| Formula | Space group | Case | Method | Density of states within about 0.2 eV of the Fermi level [states/eV per atom] |
|---|---|---|---|---|
| PtCu | P-6m2 | (11-20) face, 8.2 Å slab | GGA-PBE | 0.844 |